Simulation summary

| formula | space group | case | functional | remark | result |
|---|---|---|---|---|---|
| germanium disulphide | I-42d | - | a fit to the RPA's screening (on r²SCAN's bands) | - | inverse screening length μ 0.82 Å⁻¹ |
| epsilon-Cu3Sn | Pmmn | (001) surface | r²SCAN+rVV10 | - | surface energy σ 1.15 J/m^2 |
| SbP3N6 | P-43m | - | r²SCAN+rVV10 | - | mass density 3.50 g/cc; energy above the convex hull of competing phases -18 meV/atom; E_coh 4.60 eV atom⁻¹ |
| Ir9Si5 | P-3m1 | - | r²SCAN | - | compression modulus 272 GPa |
| Ca11Al14O32 | C2 | - | r²SCAN | - | net magnetic moment μ 0.00 μB/atom |
| Cd2Ga6S11 | C2 | - | r²SCAN | - | mass density 3.83 g/cc; energy above the convex hull of competing phases 21 meV/atom; E_coh 3.52 eV atom⁻¹ |
| MoCrB2 | I41md | H interstitial defect (H_i) | LDA | - | binding energy of a single interstitial H atom -0.69 eV; volume occupied by a single inserted H atom 2.4 Å³; change in total magnetic moment of the cell on adding one H atom 0.00 μB |
| HfRuIrIn | P63mc | - | r²SCAN | the magnetic order is undecided | max. atomic moment 0.29 μB; magnetization 0.07 T; absolute value of the spin polarization at EF 12 %; energy gain of the FM state over the most stable alternative spin configuration 0.0 meV per magnetic atom |
| KAg2Au3 | P6/mmm | - | r²SCAN | - | atomic volume 21.4 A^3/atom |
| H2SiCO | Cmc21 | gap: G0W0, wavelength: 193, thickness: 500 | r²SCAN+rVV10 | - | calculated Kane energy EP of the lowest direct interband transition 0.64 eV |
| Na8SnO6 | R-3 | interstitial H | the study of a defect in DD-RSH-CAM (with r²SCAN's lattice and size correction) | - | DD-RSH-CAM donor level of Hi below the conduction band minimum 1.00 eV; DD-RSH-CAM acceptor ionisation energy of the defect, measured from the valence band edge 4.55 eV; distance of the deepest charge transition level from the closer band edge, calculated with DD-RSH-CAM 1.00 eV; E_f(H_i⁺) at the VBM (DD-RSH-CAM, relative to H2 gas) -3.65 eV |
| Ag2SnTe2Se | Cmc21 | - | HSE06 | - | calculated band gap Eg 0.53 eV |
| CsIrTe2 | R-3m | - | G0W0 with spin-orbit coupling | - | calculated band gap Eg 1.39 eV |
| Rb2PtSe2 | Immm | - | the study of doping limits (r²SCAN+rVV10, against HSE06's band edges) | - | p-type doping limit relative to the valence band maximum -1.69 eV; n-type doping limit (E_CBM − EF) 0.10 eV; larger of the n-type and p-type doping limits 0.10 eV |
| MgCoPt2 | P4/mmm | - | r²SCAN | - | elastic shear modulus 75 GPa; elastic modulus (E) 197 GPa |
| CsGe2SiAsP2 | C2/m | - | HSE06 | - | calculated band gap Eg 1.71 eV |
| SmRh2Si2 | I4/mmm | (001) surface, another cut | r²SCAN | - | WF 2.64 eV |
| Li7CaCo10Al12 | Amm2 | - | r²SCAN | the magnetic order is undecided | net magnetic moment μ 0.00 μB/atom |
| HfZr3Sn4O12 | Pc | - | G0W0 with spin-orbit coupling | - | calculated band gap Eg 2.57 eV |
| YSc3C3 | P213 | - | r²SCAN+rVV10 | - | elastic shear modulus 52 GPa; elastic modulus (E) 133 GPa |
| NaBe2Ge3P7 | Pmmn | - | r²SCAN | - | enthalpy of formation -0.27 eV atom⁻¹ |
| CoNi3Pt2 | P-1 | - | r²SCAN | - | elastic shear modulus 90 GPa; elastic modulus (E) 237 GPa |
| Hf2B2O7 | Pnma | - | HSE06 | - | calculated band gap Eg 6.58 eV |
| NaY3SiS7 | P63 | - | HSE06 | - | calculated band gap Eg 3.16 eV |
| Ti4Au4N3 | P4/mmm | - | r²SCAN | - | elastic shear modulus 38 GPa; elastic modulus (E) 105 GPa |
| Chevrel-phase TmMo6S8 | - | - | r²SCAN | - | atomic volume 18.0 A^3/atom |
| Li7BiTe2 | I4/mmm | - | r²SCAN+rVV10 | - | net magnetic moment μ 0.00 μB/atom |
| Hf3ZrO8 | P-42m | - | G0W0 with spin-orbit coupling | - | calculated band gap Eg 6.60 eV |
| Al6AsP5 | P31m | - | r²SCAN+rVV10 | - | net magnetic moment μ 0.00 μB/atom |
| ErScNi | I41/amd | - | r²SCAN | - | atomic volume 19.9 A^3/atom |
| Sr3Nd4O9 | C2/m | - | r²SCANh | 4f levels left out | calculated minimum direct band gap 4.12 eV; calculated band-gap energy (incl. SOC) 4.07 eV |
| Ga2Se5 | C2/m | - | vdW-DF-cx | - | enthalpy of formation -0.38 eV atom⁻¹ |